Crystal & Symmetry & Theory & Result \\
\hline
rhombohedral In2TeSe & R3m & PET-MAD-S 1.6+D3(BJ) (machine-learned potential) & elastic stiffness constant C44 9.34 GPa; ν (Hill average) 0.273 \\
orthorhombic Ru4MoNb3 & Pmmm & r²SCAN & lattice parameter along the a axis 2.977 Å; lattice parameter b 6.008 Å; lattice constant c 6.972 Å; ρ 10.37 g/cm3; mean nearest-neighbour distance 2.702 Å; shortest bond length from Mo to its first coordination sphere 2.662 Å \\